## Fe$_{4}$NiPt$_{3}$ (space group I4/mmm, tetragonal)
MACE-MPA-0 (machine-learned potential) results
v$_{t}$ (polycrystal): 2.530 km/s
Debye temperature derived from elastic moduli: 353.9 K

## VW$_{4}$Si$_{3}$(101) surface (space group I4/mcm, tetragonal), 8.6 Å slab
r2SCAN results
density of states within about 0.2 eV of the Fermi energy: 0.671 states/eV per atom

## TiTa$_{2}$WN$_{4}$ (space group P3m1, trigonal)
r2SCAN results
formation energy per atom: -1.19 eV/atom

## LaCuAlSi$_{2}$(100) surface (space group I$\bar{4}$m2, tetragonal), 6.1 Å slab
HSE06 results
calculated VBM–CBM gap: 0.00 eV

## Hg$_{3}$Te$_{2}$Se (space group Pm, monoclinic)
SOGGA11-X results
remark: doubtful: it includes the strain energy of another functional's geometry
formation energy referenced to the R3m phases of HgSe and HgTe: 11.41 meV/atom

## In4AlN5 (space group I-4m2)
TASK results
hole effective mass (harmonic mean over directions): 0.271 m_0

## MoAl4 (space group Cm), Bi substituting for Al (site 4 of 7), 1 in 24
HSE06 results
density of states within about 0.4 eV of the Fermi energy: 0.109 states/eV per atom

## Ag2BeGeTe4 (space group Fmm2, #42)
PBEsol results
a-axis lattice constant: 8.387 Å
cell length b: 8.366 Å
c lattice constant: 12.79 Å
theoretical density: 5.979 g/cm³
⟨d$_{NN}$⟩: 2.551 Å
average distance from Ge to its 4 nearest neighbors: 2.668 Å

## AgInSeTe (space group R3m, rhombohedral), point defect $\mathrm{Br_{Te}}$, 1 in every 7 substituted
PBEsol results
density of states within about 0.4 eV of the Fermi energy: 0.264 states/eV per atom

## LiBaBO3 (space group P21/c), Ga substituting for B, 1 in 8
B3LYP results
calculated width of the largest electronic gap close to E$_{F}$: 6.114 eV
calculated gap between the highest occupied and lowest unoccupied levels: 6.114 eV

## LaScNiS$_{3}$ (space group P2$_{1}$/m, monoclinic), point defect $\mathrm{V_{Ni}}^{×}$, 24 atoms per supercell, pure elements as reference
PBEsol results
formation energy E$_{f}$: 0.29 eV

## Pd$_{5}$Sn(100) surface (space group C2/m, monoclinic), 16.5 Å slab
OFR2 results
remark: doubtful: it includes the strain energy of another functional's geometry
surface energy γ: 1.67 J/m²

## Cs$_{2}$KIrBr$_{6}$ (space group Fm$\bar{3}$m, cubic), point defect $\mathrm{As_{Ir}}$, 1 in every 4 substituted
LDA results
calculated width of the largest electronic gap close to E$_{F}$: 1.287 eV
calculated gap between the highest occupied and lowest unoccupied levels: 1.287 eV

## InGa5P4As2 (space group Cm), neutral As-on-P antisite (site 3 of 4), 36-atom cell, from the pure elements
GAM results
remark: doubtful: it includes the strain energy of another functional's geometry
formation energy E$_{f}$: 0.27 eV

## Rb$_{3}$LaCl$_{6}$(010) surface (space group C2/m, monoclinic), 8.0 Å slab
AM05 results
remark: doubtful: it includes the strain energy of another functional's geometry
surface energy γ: 0.13 J/m²

## HfSn2S3Se3 (space group R3)
r²SCAN+D3(BJ)-ATM results
V/N: 25.0 A^3/atom